DFT results

The Au_Zn defect in Y4Ag3Zn (#123) (substitution level 1/4) was studied in SevenNet-l3i5 (machine-learned potential), where its substitution energy E_sub equals -1.0 eV.

Within HSEsol, Zr3Au2In (#123) is found to have a calculated band gap of 0.0 eV.

Within MACE-MPA-0 (machine-learned potential), Al3AsP2 (#9) is found to have a vL (polycrystal) of 7.324 km s⁻¹, a polycrystalline shear wave velocity of 3.893 km s⁻¹ and a θD from the mean sound velocity of 465.8 K.

Within DFT-PBEsol, Sr2Au2Sb (#71) is found to have an average DOS within approximately ±0.2 eV of the Fermi level of 0.484 states/eV per atom.

A neutral Co vacancy (site 2 of 4) in NbCo9Al2 (P4/mmm) (48-atom cell) was studied in DFT-r2SCAN, where its average DOS within approximately ±0.4 eV of the Fermi level equals 0.790 states/eV per atom, its near-EF spin polarization equals -68.20 %, its M_tot per cell equals 40.39 μ_B and its largest local spin magnetic moment μ_spin equals 1.614 μ_B.

Within DFT-PBEsol, the Vac_B (q = 0) defect in SrRu2BGe2 (#123) (vs. pure elements, 24 atoms/cell) is found to have a ΔEf of -0.6 eV.

A (110)-oriented film of TiRh2Al3 (~8 Å thick, indexed on the ordered crystal's axes, outermost Al replaced by Cu) was studied in DFT-PBEsol, where its E_vac − EF equals 4.5 eV.

ZrTiB (#8) was studied in SevenNet-l3i5 (machine-learned potential), where its atomic volume equals 15 Å3/atom.

Within DFT-r2SCAN, the Pd_Au defect in Ti6PtAu (#200) (substitution level 1/4) is found to have a unit-cell edge length a of 5.048 angstrom, a mean distance between the dopant and its 12 nearest neighbours of 2.816 angstrom and a ΔV/V (per-atom volumes) of -0.308 %.

La2Ni2Sn (#127) was studied in PET-OMat-S (machine-learned potential), where its formation energy per atom equals -0.5 eV atom⁻¹.

Within DFT-r2SCAN, the Vac_Nb (q = 0) defect in ScNbPd6 (#123) (supercell size: 32 atoms) is found to have an average DOS within approximately ±0.4 eV of the Fermi level of 0.494 states/eV per atom.

the Ir5CuAl4 (1 1 0) surface (#123) (4.2-Å-thick slab) was studied in DFT (LDA), where its E_vac − EF equals 5.1 eV.

Within DFT-PBEsol, the LiSbS (0 1 0) surface (#11) (19.6-Å-thick slab) (remark: doubtful: the cells may differ in a second way, such as a distortion that only some of them made, so their differences needn't come from the stated change) is found to have a surface energy per unit area of 0.4 J/m².

Within DFT-r2SCAN, the Vac_Ni (q = 0) defect (site 1 of 3) in Ni3Si (#139) (32-atom simulation cell, Ni-rich chemical potentials) is found to have a ΔEf of 1.4 eV.

the La6In2Sb (10-10) surface (#189) (22.6-Å-thick slab) was studied in DFT-PBEsol, where its average DOS within approximately ±0.2 eV of the Fermi level equals 1.472 states/eV per atom.

Sr2TiMoO6 (#123) was studied in HSE12s (remark: doubtful: a missing or small moment may come from starting with too little spin, or none), where its average DOS within approximately ±0.4 eV of the Fermi level equals 0.207 states/eV per atom.

The Vac_Zn (q = 0) defect in Hf2ZnC (#166) (vs. pure elements, 28 atoms/cell) was studied in r2SCAN-L (remark: doubtful: it includes the strain energy of another functional's geometry), where its ΔEf equals 1.6 eV.

Within DFT-PBEsol, the (10-10) surface of Mg2Ir3Sb (P-3m1) (3.8 Å film) is found to have a surface energy per unit area of 1.8 J/m².

InAl5N3As3 (#8) was studied in DFT-HSE06, where its calculated largest energy gap near the Fermi level equals 0.422 eV and its calculated ε(lowest unoccupied) − ε(highest occupied) equals 0.422 eV.

the NaLiBe2P2 (11-20) surface (#164) (9.1-Å-thick slab) was studied in DFT (LDA) (remark: doubtful: it includes the strain energy of another functional's geometry), where its surface energy per unit area equals 0.8 J/m².

the La3Cr2N6 (1 0 1) surface (#139) (3.7-Å-thick slab) was studied in DFT-HSE06 (remark: doubtful), where its largest local spin magnetic moment μ_spin equals 1.524 μ_B.

Within DFT-HSE06, the Cl_C defect (site 1 of 4) in Hf5ZrC4N2 (#156) (substitution level 1/16) is found to have a substitution energy E_sub of 3.5 eV.

The Vac_Ga (q = 0) defect in CoGa2Al6 (#157) (supercell size: 54 atoms) was studied in DFT-PBEsol, where its average DOS within approximately ±0.4 eV of the Fermi level equals 0.353 states/eV per atom.

Within v2-sregTM, the (11-20) surface of SrAuP (P-6m2) (8.6 Å film) is found to have a calculated band gap of 0.4 eV.

The Zr_Ti (q = 0) defect in ScZrTiAl (#129) (vs. pure elements, 32 atoms/cell) was studied in DFT (LDA) (remark: doubtful: it includes the strain energy of another functional's geometry), where its ΔEf equals -0.2 eV.

Within DFT (LDA), ZnRe2O8 (#164) (remark: doubtful) is found to have a hole conductivity effective mass (directional harmonic mean) of 2.301 m0.

Within DFT-PBEsol, the TiNb2Si2 (1 0 0) surface (#127) (10.0-Å-thick slab) is found to have a surface energy per unit area of 3.0 J/m².

A neutral Mn-on-Ca antisite in a sheet of Ca2MnI6 (36-atom cell) was studied in DFT-HSE06, where its VBM depth below vacuum equals 7.0 eV.

Mn7FeAl8 (I4/mmm) (close pair) was studied in DFT-HSE06 (remark: doubtful: it includes the strain energy of another functional's geometry), where its E(pair) − E(isolated defects) equals -0.196 eV.

the InAlS2 (1 1 0) surface (#12) (15.2-Å-thick slab) was studied in DFT-PBEsol, where its calculated minimum direct band gap equals 0.803 eV.

La6Mn2InGaS14 (#143) was studied in DFT-HSE06 (remark: not the ground state), where its polycrystalline shear wave velocity equals 2.496 km s⁻¹ and its θD from the mean sound velocity equals 288.6 K.

Pt substituting for Fe in Zr2VFe3 (R-3m) (1 in 12) was studied in PBEsol+DMFT, where its largest persistent d-electron local moment in the paramagnet equals 0.444 μ_B and its largest instantaneous d-electron local moment equals 1.858 μ_B.